When NbIr(100) surface (Pmma, orthorhombic) (NbIr-terminated, with NbIr beneath) is calculated with r²SCAN, the work function Φ is 4.23 eV.

We ran HSE06 on a missing P atom (V_P) in Sr₃Al₂P₄ (C2/c, monoclinic) (site 8f at 0.16 0.08 0.58) and found that its (3+/2+) CTL above the VBM is 0.28 eV, its (3+/2+) CTL below the CBM is 1.69 eV, its (2+/+) CTL above the VBM is 0.44 eV, its (2+/+) CTL below the CBM is 1.53 eV, its (+/0) CTL above the VBM is 1.50 eV and its (+/0) CTL below the CBM is 0.47 eV.

When Sn vacancy hopping in SnGeTe₂ (Pm, monoclinic) (ion charge: 2, path: the easiest) is calculated with r2SCAN+rVV10 on a learned potential's paths, the migration barrier is 1.64 eV.

We ran HSE06 on Mo on V's site in zircon-type ScVO4 (I41/amd) (remark: further charges may be stable) and found that its emission linewidth at room temperature for hole capture by the 0 charge state is 0.77 eV.